DFT-r2SCAN gives Ti3Si2 (P4/mbm) (face: (2 1 1)) an E_surf of the energetically most favourable (211) termination of 2.02 J/m2 and a (211) work function for the energetically most favorable termination of 4.43 eV.